DFT results

hybrid DFT (HSE06) predicts that La$_{10}$Bi$_{8}$O$_{27}$ in P1 has a lowest E$_{f}$ (antisite pair) of 0.59 eV.
DFT (r2SCAN) gives Mn3GaC in Pm-3m (elements: metals) a lowest E$_{f}$ (antisite pair) of 1.81 eV.
DFT (r2SCAN) predicts that Sr6Ce2O9 in Cmcm (elements: metals) has a lowest E$_{f}$ (antisite pair) of 0.06 eV.
DFT (r2SCAN) predicts that FeAlN in P4/nmm (elements: metals) has a lowest E$_{f}$ (antisite pair) of 0.67 eV.
DFT (r2SCAN) gives InTaN$_{2}$ in P6$_{3}$/mmc (elements: metals) a lowest E$_{f}$ (antisite pair) of 2.72 eV.
hybrid DFT (HSE06) gives Sr2Bi2O5 in Pnma (elements: metals) a lowest E$_{f}$ (antisite pair) of 1.67 eV.
DFT (r2SCAN) gives TiFeSi$_{2}$ in Pbam (elements: metals) a lowest E$_{f}$ (antisite pair) of 1.62 eV.
DFT (r2SCAN) predicts that CoSi4 in I4/mmm has a lowest E$_{f}$ (antisite pair) of 2.99 eV.
DFT (r2SCAN) gives Pa$_{3}$Co$_{3}$Sb$_{4}$ in I$\bar{4}$3d (elements: metals) a lowest E$_{f}$ (antisite pair) of 4.99 eV.
DFT (r2SCAN) gives MnCo2Sn3 in Cmmm a lowest E$_{f}$ (antisite pair) of 0.07 eV.
r2SCAN+rVV10 predicts that CaBe$_{2}$Sb$_{2}$ in P$\bar{3}$m1 (elements: metals) has a lowest E$_{f}$ (antisite pair) of 3.08 eV.
DFT (r2SCAN) gives MnSiTe$_{3}$ in R$\bar{3}$ (elements: metals) a lowest E$_{f}$ (antisite pair) of 1.58 eV.
DFT (r2SCAN) gives Na10TaGaP6 in Pc (elements: metals) a lowest E$_{f}$ (antisite pair) of 0.10 eV.
DFT (r2SCAN) gives Y$_{2}$BiN in P4/nmm (elements: metals) a lowest E$_{f}$ (antisite pair) of 7.97 eV.
DFT (r2SCAN) gives SrPoO$_{3}$ in Pna2$_{1}$ a lowest E$_{f}$ (antisite pair) of 0.69 eV.
DFT (r2SCAN) gives WCo$_{6}$Pt in Amm2 (elements: metals) a lowest E$_{f}$ (antisite pair) of -0.80 eV.
DFT (r2SCAN) gives Fe$_{3}$B$_{4}$ in Immm (remark: another defect is cheaper) a lowest E$_{f}$ (antisite pair) of 4.22 eV.
DFT (r2SCAN) gives MgWN$_{2}$ in P$\bar{6}$m2 (elements: metals) a lowest E$_{f}$ (antisite pair) of 5.01 eV.
DFT (r2SCAN) gives Zr2N2Te in Immm (elements: metals) a lowest E$_{f}$ (antisite pair) of 9.20 eV.
DFT (r2SCAN) gives YScSb in P4/nmm (elements: metals) a lowest E$_{f}$ (antisite pair) of 0.70 eV.
r2SCAN+rVV10 gives CsTh$_{2}$As$_{3}$ in P$\bar{6}$m2 (remark: another defect is cheaper) a lowest E$_{f}$ (antisite pair) of 4.23 eV.
DFT (r2SCAN) predicts that Y$_{4}$N$_{2}$Te$_{3}$ in Pnnm (elements: metals) has a lowest E$_{f}$ (antisite pair) of 5.29 eV.
r2SCAN+rVV10 predicts that ScSbS$_{3}$ in P2$_{1}$/m has a lowest E$_{f}$ (antisite pair) of 0.32 eV.
DFT (r2SCAN) predicts that RbCu2PaS4 in Cmcm (remark: another defect is cheaper) has a lowest E$_{f}$ (antisite pair) of 2.84 eV.